- amorphous SiO2 with 4.1 OH/nm², reaction O-H* + MoO2Cl2 → O-MoO2Cl* + HCl at a full inhibitor layer of butanoic acid (bound by nPrCOOH + OH* → C4H7O2* + H2O; 3.4 per nm²), less one molecule per cell,, 1.45 nm² supercell, gas pressure 10 Pa: transition-state theory on HSE06-D3(BJ)//r2SCAN+rVV10 (remark: not checked against measurements; one patch of a glass that a learned potential made; the slab has a lower form; with estimated vibrations) log₁₀ of the net reaction rate per surface site (s⁻¹) at 250 °C, side reactions ignored 2.1, log₁₀ of the net reaction rate per surface site (s⁻¹) at 400 °C, side reactions ignored 1.4, log₁₀ of the net reaction rate per surface site (s⁻¹) at 550 °C, side reactions ignored 1.0
- amorphous Si3N4 with 4.3 NH2 and 4.3 NH per nm², reaction RuO4 → RuO4* (in which the surface's Si-N bond parts) at a full inhibitor layer of octylphosphonic acid (bound by OctPO3H2 + NH2* → PC8H18O3* + NH3; 4.3 per nm²), less one molecule per cell,, 1.16 nm² cell, gas at 10 Pa: transition-state theory on r2SCAN+rVV10 (remark: not checked against measurements; a structure isn't fully relaxed; from a constrained structure, not a true saddle; its edge-sharing tetrahedra may be unusually reactive; its electronic state is in doubt; one patch of a glass that a learned potential made; other bonds change too; the final products' energy is unknown; the reference layer relaxed to a lower form; the slab has a lower form; with estimated vibrations) log₁₀ of the net reaction rate per surface site (s⁻¹) at 150 °C, side reactions ignored -61.2, log₁₀ of the net reaction rate per surface site (s⁻¹) at 250 °C, side reactions ignored -49.4, log₁₀ of the net reaction rate per surface site (s⁻¹) at 350 °C, side reactions ignored -41.3